Calculated properties

[MACE-MPA-0 (machine-learned potential)] Ag1 Cu1 Sr2 (R3m, rhombohedral): E_form = -0.16 eV atom⁻¹
[GGA-PBEsol] Ba4 Ge1 Si1 (R-3m, rhombohedral): E_form = -0.39 eV atom⁻¹
[r²SCAN+D3(BJ)-ATM] Cl2 F4 Ga1 Tl1 (C2/m, monoclinic): E_form = -1.97 eV atom⁻¹
[GGA-PBEsol] O5 Ta1 V1 (P-1, triclinic): E_form = -2.57 eV atom⁻¹
[r²SCAN] Hg1 Na2 S1 Se3 Sn1 (Cm, monoclinic): E_form = -0.75 eV atom⁻¹
[LDA] As1 K1 Na2 (Fm-3m, cubic): E_form = -0.42 eV atom⁻¹
[r²SCAN+SOC] Ga1 Hf4 Pb1 (I422, tetragonal): E_form = -0.27 eV atom⁻¹
[HSE] Mn2FeZn (P4/mmm) (remark: doubtful: the cell isn't fully relaxed): E_form = 0.14 eV atom⁻¹
[LDA] Ir1 Zr2 (I4/mmm, tetragonal): E_form = -0.64 eV atom⁻¹
[r²SCAN] Au1 Ni4 Sc1 (F-43m, cubic): E_form = -0.38 eV atom⁻¹
[rVV10] Ag1 Al1 Ni2 O4 (I-42m, tetragonal) (remark: doubtful: it includes the strain energy of another functional's geometry): E_form = -1.33 eV atom⁻¹
[LAK] Ag1 Ba1 Pd1 Sr1 (Amm2, orthorhombic) (remark: doubtful: it includes the strain energy of another functional's geometry): E_form = -0.40 eV atom⁻¹
[r²SCAN+SOC] InGa3Sb3As (Pmm2) (remark: doubtful: it includes the strain energy of another functional's geometry): E_form = -0.25 eV atom⁻¹
[GGA-PBEsol] Hg6 S1 Se1 Te4 (C2, monoclinic): E_form = -0.12 eV atom⁻¹
[r²SCAN] Pb5 Si1 Sn2 (R3m, rhombohedral): E_form = 0.23 eV atom⁻¹
[LDA] β-tin(IV) nitride (remark: doubtful: it includes the strain energy of another functional's geometry): E_form = 0.04 eV atom⁻¹
[GGA-PBEsol] VNb3C2P2 (P3m1): E_form = -0.85 eV atom⁻¹
[r²SCAN+rVV10] Cd3 Hg2 Se4 Te2 Zn1 (Cm, monoclinic): E_form = -0.49 eV atom⁻¹
[rMS-RPBEl] S1 Sb3 Sc4 (Cmmm, orthorhombic) (remark: doubtful: it includes the strain energy of another functional's geometry): E_form = -1.14 eV atom⁻¹
[OFR2] C1 N1 V1 W1 (Pmn2_1, orthorhombic) (remark: doubtful: it includes the strain energy of another functional's geometry): E_form = -0.74 eV atom⁻¹
[HSE] Cu2 Mo1 Ru4 W1 (Amm2, orthorhombic) (remark: doubtful: it includes the strain energy of another functional's geometry): E_form = 0.13 eV atom⁻¹
[LDA] Al1 As1 Te1 Zn1 (R3m, rhombohedral): E_form = -0.39 eV atom⁻¹
[LDA] Ge1 O4 W1 (I4_1md, tetragonal) (remark: doubtful: it includes the strain energy of another functional's geometry): E_form = -2.04 eV atom⁻¹
[MACE-MPA-0 (machine-learned potential)] Sc3Li2Zn (P4/mmm): E_form = 0.01 eV atom⁻¹